DFT results

According to r2SCAN meta-GGA, orthorhombic WNiBe [Cmcm] has a shear modulus G of 143 GPa and an E of 363 GPa. At the r2SCAN meta-GGA level, monoclinic Mn4Pt [C2/m] shows a shear modulus G of 61 GPa and an E of 154 GPa. At the r2SCAN meta-GGA level, tetragonal LuNi2Si2 [I4/mmm] shows a shear modulus G of 75 GPa and an E of 193 GPa. According to r2SCAN meta-GGA, AuCu3-type YTl3 has a shear modulus G of 17.1 GPa and an E of 46 GPa. According to r2SCAN meta-GGA, L12 HfPt3 [Pm-3m] has a shear modulus G of 119 GPa and an E of 309 GPa. According to r²SCAN+rVV10, trigonal GdMg5Bi4 [P-3m1] has a shear modulus G of 17 GPa and an E of 44 GPa. According to r2SCAN meta-GGA, tetragonal MnAlSi [P4/mmm] (without spin polarization) has a shear modulus G of 153 GPa and an E of 361 GPa. According to r2SCAN meta-GGA, Eu2YBe2Si4 [Cmmm] has a shear modulus G of 71 GPa and an E of 165 GPa. According to DFT (PBE), Sm2MgSi2 [P4/mbm] has a shear modulus G of 53 GPa and an E of 128 GPa. According to r2SCAN meta-GGA, monoclinic U2CoOs [C2] (without spin polarization) has a shear modulus G of 46.4 GPa and an E of 130 GPa. According to DFT (PBE), orthorhombic TiTaCo [Fddd] has a shear modulus G of 38.9 GPa. According to DFT (PBE), Sc3Ni4Al2Si2 [Immm] has a shear modulus G of 55 GPa and an E of 143 GPa. At the r²SCAN+rVV10 level, HfNCl [R-3m] shows a shear modulus G of 27 GPa and an E of 71 GPa. According to r²SCAN+U, rhombohedral NiMnAl2O6 [R-3] has a shear modulus G of 129.8 GPa and an E of 327 GPa. At the r²SCAN+U level, trigonal MnO2 [P-31m] shows a shear modulus G of 152.6 GPa and an E of 377 GPa. According to r2SCAN meta-GGA, monoclinic W3Re2B2 [C2/c] (without spin polarization) has a shear modulus G of 123 GPa and an E of 331 GPa.